First-principles data

the dissociation of adsorbed EtCp into cyclo[C(CHCH3)CHCHCHCH]* and H* on the Mo(110) surface was studied in rev-vdW-DF2 (remark: not checked against measurements), where its reaction energy (each species adsorbed separately) equals -0.65 eV.
*SiH2N(CH3)2 → *SiHN(CH3)2 + *H on the Co/Si-terminated CoSi(100) facet was studied in optB88-vdW//rev-vdW-DF2 (remark: not checked against measurements), where its reaction energy (each species adsorbed separately) equals 0.31 eV.
Within rev-vdW-DF2//r2SCAN+rVV10, the reaction CH3* + H* → CH4(g) (recombinative desorption) at two neighbouring top atoms (Ga-CH3 and Ga-H) on otherwise H-covered GaN(0001), strained by −3.0% in its plane (H on three top atoms in four, 0.99 nm² cell) (remark: not checked against measurements) is found to have a reaction energy (to the separated products) of 1.92 eV, a reaction energy (to the adsorbed products, before desorption) of 1.84 eV and a desorption energy of the gaseous product of 0.08 eV.
the reaction of adsorbed hfac with adsorbed H2O to give adsorbed Hhfac and adsorbed OH on Rh(111) (Hhfac: hexafluoroacetylacetone (enol), hfac: hexafluoroacetylacetonate) was studied in optB88-vdW//rev-vdW-DF2 (remark: not checked against measurements), where its reaction energy (each species adsorbed separately) equals 0.06 eV.
Within r2SCAN+rVV10, the etch step *AlCl + *Cl → AlCl2(g) (the Al is an adatom, and takes Cl from the terrace) on NiAl(110) with a terrace Cl coverage of 1.1 nm⁻² (0.92 nm² surface cell) (remark: not checked against measurements) is found to have a reaction energy (to the adsorbed products, before desorption) of -0.33 eV.
Within ωB97M-V//r2SCAN+rVV10, the reaction NH2* + CF3COOH → O2CCF3* + NH3 on amorphous Si3N4 surface with 4.3 NH2 nm⁻² and 4.3 NH nm⁻² (1.16 nm² supercell) (remark: not checked against measurements; its edge-sharing tetrahedra may be unusually reactive; one patch of a glass that a learned potential made; the slab has a lower form) is found to have a reaction energy (from the separated reactants to the adsorbed products) of -1.30 eV, a reaction energy (from the separated reactants to the separated products) of -0.81 eV and a desorption energy of the gaseous product of 0.49 eV.
CH3C(C)CHC(C)CH3(a) → CH3C(C)CHC(C)CH2(a) + H(a) on the Ru(0001) facet was studied in rev-vdW-DF2 (remark: not checked against measurements), where its reaction energy (each species adsorbed separately) equals 0.09 eV.
the reaction CH2C* → CHC* + H* on Si-terminated NbSi2(10-12) was studied in RPBE//rev-vdW-DF2 (remark: not checked against measurements), where its reaction energy (each species adsorbed separately) equals -0.12 eV.
Within optB88-vdW//rev-vdW-DF2, the surface reaction CoCl* + H* → Co* + HCl* on the Si-terminated CoSi2(111) surface (remark: this method puts whole depositions too far uphill) is found to have a reaction energy (each species adsorbed separately) of 1.02 eV.
the formation of cyclo[CH2CH2CH2CHCH]* and H* from cyclo[CH2CH2CH2CH2CH]* on the Si termination of PtSi(011) (lattice constants b < a < c) was studied in RPBE//rev-vdW-DF2 (remark: not checked against measurements), where its reaction energy (each species adsorbed separately) equals -0.24 eV.
The etch step *TiCl + *Cl → TiCl2(g) (the Ti is an adatom, and takes Cl from the terrace) on Ti(0001) with 0.8 Cl per nm² on its terrace (1.19 nm² cell) was studied in rev-vdW-DF2//r2SCAN+rVV10 (remark: not checked against measurements; its electronic state is in doubt; r2SCAN+rVV10's magnetism here may be an artefact), where its reaction energy (to the adsorbed products, before desorption) equals 0.15 eV and its reaction energy (to the adsorbed product in its lowest form found) equals -0.04 eV.
Within optB88-vdW//rev-vdW-DF2, the reaction Mo(CO)6* → Mo(CO)5* + CO* on Si-terminated tetragonal MoSi2(112) precovered with 15.7 Si per nm² (1.65 nm² cell) (remark: this method puts whole depositions too far uphill; the surface itself rearranges; the layer rearranges into a lower form than its reference; the search may have missed a lower arrangement of the layer; the layer is metastable) is found to have a reaction energy (each species adsorbed separately) of -0.41 eV.